Computed values

According to BEEF-vdW, GeGaBiSe in P3m1 has a theoretical lowest direct bandgap of 0.465 eV.
According to hybrid DFT (HSE06), InAl4N2P3 in R3m, rhombohedral (under biaxial strain of +2% in the (0001) plane) has a theoretical lowest direct bandgap of 0.723 eV, an energy difference ΔE with respect to the unstrained lattice of 9.237 meV atom⁻¹ and an average in-plane stress (tensile positive) of 4.092 GPa.
According to M06-SX, C12H4F4Cl2O2 in P-1, triclinic (P = 4 GPa) has a theoretical lowest direct bandgap of 2.546 eV.
According to TASK, CuAl2PS2 in I-4m2, tetragonal has a theoretical lowest direct bandgap of 2.048 eV.
According to GW (G0W0 from HSE06), Hf3ZrO8 in Amm2, orthorhombic (under biaxial strain of +1% in the (001) plane) has a theoretical lowest direct bandgap of 6.481 eV.
At the DFT (PBEsol) level, SnSi5C6 in R3, rhombohedral (under uniaxial strain of -1% in the [0001] direction) shows a theoretical lowest direct bandgap of 2.585 eV.
At the PBEsol+D4 level, CO2 in R-3m, rhombohedral (P = 1 GPa) shows a theoretical lowest direct bandgap of 7.534 eV.
According to revTPSS, CaPbMo2O8 in I-4, tetragonal has a theoretical lowest direct bandgap of 3.340 eV.
According to hybrid DFT (HSE06), Cs5AuO2Te in P4/mmm, tetragonal (under uniaxial strain of +0.75% in the [001] direction) has a theoretical lowest direct bandgap of 2.205 eV, a 50th-percentile optical transition energy of 6.959 eV, an energy difference ΔE with respect to the unstrained lattice of 0.169 meV atom⁻¹ and an applied uniaxial stress (σ > 0 for tension) of 0.209 GPa.
At the mBJ level, As4Te5 in P21/m (at 2 GPa) shows a theoretical lowest direct bandgap of 0.912 eV.
At the hybrid DFT (HSE06) level, Lu2SSe2 in Immm, orthorhombic (under uniaxial strain of -2% in the [001] direction) shows a theoretical lowest direct bandgap of 2.332 eV.
At the HSE06@PBE level, calcite-type InBO3 in R-3c, rhombohedral (under uniaxial strain of -1% in the [1-100] direction) shows a theoretical lowest direct bandgap of 5.152 eV.
According to hybrid DFT (HSE06), Pb2Sn6Se7S in Cm, monoclinic has a theoretical lowest direct bandgap of 1.082 eV.
At the HSE06+D3 level, AlGa3Te3Se in Cm, monoclinic shows a theoretical lowest direct bandgap of 1.509 eV.
At the HSE12+SOC level, Pb3CdTe4 in R-3m, rhombohedral (+2.4% (0001) biaxial strain, out-of-plane dimension fixed) shows a theoretical lowest direct bandgap of 0.636 eV.
In the lab, CdS (greenockite, P63mc) shows a band gap of 2.4 eV. According to SCAN, rock-salt CdS has a theoretical lowest direct bandgap of 2.369 eV.
At the M08-HX level, Sb2Se2Te in R3m shows a theoretical lowest direct bandgap of 2.295 eV.
According to DFT-LDA, Mg2In2S3Te2 in P-3m1 has a theoretical lowest direct bandgap of 1.317 eV.
At the GW (G0W0 from PBEsol) level, In7GaSe4S4 in P3m1, trigonal (P = 0.5 GPa) shows a theoretical lowest direct bandgap of 1.315 eV.
At the mBJ level, Bi2RuTiO6 in R-3m (at 6 GPa) shows a theoretical lowest direct bandgap of 0.352 eV.
According to DFT (PBEsol), PbCd3S4 in Pm, monoclinic has a theoretical lowest direct bandgap of 1.623 eV.
At the DFT (r2SCAN) level, ZrSSe in P6_3mc, hexagonal shows a theoretical lowest direct bandgap of 1.538 eV.
At the hybrid DFT (HSE06) level, GaSe2 in P1, triclinic (under uniaxial strain of +0.8% in the [100] direction) shows a theoretical lowest direct bandgap of 1.547 eV and a m_h* (harmonic average over directions) of 0.846 m_e.
At the DFT (r2SCAN) level, Ir8Te5S7 in P1, triclinic (+2.4% (001) biaxial strain, out-of-plane dimension fixed) (remark: doubtful: the gap is so narrow that the bands may be crossed or inverted) shows a theoretical lowest direct bandgap of 0.081 eV.